With PBEsol, we obtain for InAsSSe3 (space group P1) a softest optical mode frequency at q = 0 (negative if unstable) of 41.84 cm⁻¹.